bare (10-10) face of GaN, surface Ga atom (bonded to 3 N, and to C of the adsorbate; 0.2 Å above the adsorbate-free surface's top heavy atom) beside reacted SiMe3(NMe2) (split into C4H12NSi (on Ga and N) and CH3 (on Ga)), coverage 1.01 per nm² by r2SCAN+rVV10 (remark: other products may be lower) -> smallest bond length d(Ga–N) 1.97 Å, d_max(Ga–N) 2.06 Å, length of the Ga-C bond to the adsorbed species 1.98 Å